Simulation summary

[rev-vdW-DF2] elementary step AlI3* → AlI2* + I* on Al3Ti(110) (Al termination) with N(CH3)2 pre-adsorbed at 3.6 per nm², supercell area of 1.4 nm² (remark: the barrier may be too high, as the path starts above the reactants' lowest state; the saddle has no imaginary mode on a rigid slab; the layer rearranges into a higher form than its reference, and a lower one may exist): breaking Al-I bond distance at the TS = 3.38 angstrom, q_ads(TS), net Bader charge = -1.15 e, zero-point energy correction to the forward activation energy = 0.00 eV
[rev-vdW-DF2] reaction Al(acac)I* → Al(acac)* + I* on Al/Cu-terminated θ-CuAl2(101), acac: acetylacetonate: breaking Al-I bond distance at the TS = 3.22 angstrom, transition-state imaginary-mode wavenumber with immobile slab atoms, sign dropped = 33 cm^-1, q_ads(TS), net Bader charge = 0.28 e, zero-point energy correction to the forward activation energy = 0.01 eV
[rev-vdW-DF2] reaction AlCpI* → Al(Cp)* + I* on Al-terminated Ni2Al3(10-11): breaking Al-I bond distance at the TS = 3.90 angstrom, transition-state imaginary-mode wavenumber with immobile slab atoms, sign dropped = 7 cm^-1, q_ads(TS), net Bader charge = -1.85 e, zero-point energy correction to the forward activation energy = -0.01 eV
[rev-vdW-DF2] decomposition of AlI3* to AlI2* + I* on the Al/Sc termination of Al3Sc(111) in the presence of preadsorbed aluminum (16.4 atoms/nm²), supercell area of 1.16 nm² (remark: the surface itself rearranges; counts from the reactant's rearranged layer): breaking Al-I bond distance at the TS = 3.16 angstrom, transition-state imaginary-mode wavenumber with immobile slab atoms, sign dropped = 15 cm^-1, q_ads(TS), net Bader charge = -1.33 e, zero-point energy correction to the forward activation energy = -0.01 eV